Within HSE06, tetragonal Ga3TlN4 in I-42m is found to have a net magnetic moment of 0.00 μB per atom.
RbMgAlP2 in P2/c was studied in r2SCAN, where its net magnetic moment equals 0.00 μB per atom.
CaZrSb2 in R-3m was studied in r2SCAN, where its net magnetic moment equals 0.00 μB per atom.
Within r2SCAN, Sc2Ru3Sn2 in I4/mmm is found to have a net magnetic moment of 0.00 μB per atom.
tetragonal AlRuReSi2 in I4mm was studied in r2SCAN, where its net magnetic moment equals 0.00 μB per atom.
tetragonal GaMg14LiS16 in I4/mmm was studied in HSE06, where its net magnetic moment equals 0.00 μB per atom.
orthorhombic AlZr4N2 in Cmcm was studied in r2SCAN, where its net magnetic moment equals 0.00 μB per atom.
BaSm2PtO5 in P4/mbm was studied in r2SCAN (remark: 4f moments left out), where its net magnetic moment equals 0.00 μB per atom.